Calculated properties

[r²SCAN+SOC] VRh₄CuGa₂ (P4/mmm): magnetocrystalline anisotropy coefficient = -0.067 MJ/m³, MCA energy = -0.088 meV per magnetic atom
[r²SCAN+SOC] Hf₂FeZn (P4/mmm): magnetocrystalline anisotropy coefficient = 1.43 MJ/m³, MCA energy = 0.60 meV per magnetic atom